DFT results

formula, symmetry, case, method, remark, result
ordered AlP0.75As0.25, Amm2, "Sn substituting for Al (Sn_Al) (next to 1 As and 3 P), site fraction 1/16", AM05, doubtful: it includes the strain energy of another functional's geometry, substitution energy 1.79 eV
Ti3Co4Al5, Pm, "neutral Al vacancy (site 2 of 5), 24-atom cell", DFT-PBEsol, -, density of states within about 0.4 eV of the Fermi level 0.729 states/eV per atom